{"compound": "orthorhombic ordered SnS0.5Se0.5", "space_group": "Pmm2, no. 25", "system": "uniaxial [001] strain of +0.75%", "method": "DFT-PBE", "lattice constant a [Å]": 4.183, "lattice constant b [Å]": 5.966, "lattice constant c [Å]": 4.330, "density [g/cm³]": 5.356, "mean distance to the nearest neighbour [Å]": 2.846, "shortest distance from Sn to its first shell of neighbours [Å]": 2.769}
{"compound": "monoclinic SnPtCo2O4", "space_group": "C2/m, no. 12", "system": "(001) in-plane biaxial strain of +0.8%", "method": "DFT-PBEsol", "lattice constant a [Å]": 12.56, "lattice constant b [Å]": 2.922, "lattice constant c [Å]": 4.793, "density [g/cm³]": 9.445, "mean distance to the nearest neighbour [Å]": 1.949, "shortest distance from Co to its first shell of neighbours [Å]": 1.873}